When the ligand transfer F* + Al(CH3)3 → CH3* + AlF(CH3)2, which hands CH3 to a top Y atom (originally bonded to 3 O and 3 F) on bixbyite-structure Y2O3(111) fluorinated to 3.1 F per nm² (1.94 nm² supercell) is calculated with r²SCAN+rVV10, the length of the new C-Y bond in the product is 2.67 Å.